DFT results

CN₄Si₂ (space group Aea2, no. 41), In-on-C substitution; HSE06 hybrid DFT (remark: further charges may be stable); transition level above valence band (+2/+1) 0.95 eV; transition level below conduction band (+2/+1) 4.84 eV; transition level above valence band (+1/0) 1.39 eV; transition level below conduction band (+1/0) 4.40 eV; transition level above valence band (0/-1) 1.91 eV; transition level below conduction band (0/-1) 3.88 eV
ordered Cd₀.₅Zn₀.₅Se (space group P4̄m2, no. 115), Cd vacancy; HSE06 hybrid DFT (remark: further charges may be stable); transition level above valence band (+2/0) 0.39 eV; transition level below conduction band (+2/0) 1.45 eV; transition level above valence band (0/-2) 0.70 eV; transition level below conduction band (0/-2) 1.14 eV
brannerite-type MgV2O6 (space group C2/m), Cl on O's site, site 4i at 0.35 0 0.89; HSE06 hybrid DFT; transition level above valence band (+1/0) 2.33 eV; transition level below conduction band (+1/0) 1.83 eV
KNaNdTaO5 (space group P4/nmm), F on O's site, site 8j at 0.02 0.02 0.67; r2SCAN with HSE06 band edges (remark: further charges may be stable; 4f levels left out); transition level above valence band (+1/0) 4.38 eV; transition level below conduction band (+1/0) 0.59 eV
monoclinic gallia, Cl-on-O substitution adjacent to a Ge-on-Ga substitution; PBE0; transition level above valence band (+2/0) 4.22 eV
BiSnSbO6 (space group P312), O vacancy; DD-RSH-CAM (remark: further charges may be stable); transition level above valence band (+2/0) 2.29 eV; transition level below conduction band (+2/0) 1.92 eV; transition level above valence band (0/-2) 3.62 eV; transition level below conduction band (0/-2) 0.59 eV
CuHg2AlTe4 (space group Pmn21), Cu on Hg's site; r2SCAN+rVV10 with HSE06 band edges; transition level above valence band (0/-1) 0.03 eV; transition level below conduction band (0/-1) 0.98 eV
Hf3Ni4Bi4 (space group I-42m), interstitial H; r2SCAN with HSE06 band edges; transition level above valence band (+1/0) 0.55 eV; transition level below conduction band (+1/0) 0.01 eV
CuGaSSe (space group I2₁2₁2₁, no. 24), Mg-on-Ga substitution; r2SCAN with HSE06 band edges; transition level above valence band (0/-1) 0.06 eV; transition level below conduction band (0/-1) 1.68 eV
AgS₂Sc (space group P3̄m1, no. 164), Zr-on-Sc substitution; HSE06 hybrid DFT (remark: further charges may be stable); transition level above valence band (+1/0) 1.90 eV; transition level below conduction band (+1/0) 0.04 eV
O3-NaRhO2 (space group R-3m), interstitial H; r2SCAN with HSE06 band edges; transition level above valence band (+1/0) 1.77 eV; transition level below conduction band (+1/0) 1.44 eV; transition level above valence band (0/-1) 2.40 eV; transition level below conduction band (0/-1) 0.82 eV
clinosafflorite (cobalt diarsenide), Co vacancy; r2SCAN with HSE06 band edges (remark: further charges may be stable); transition level above valence band (+1/0) 0.27 eV; transition level below conduction band (+1/0) 0.01 eV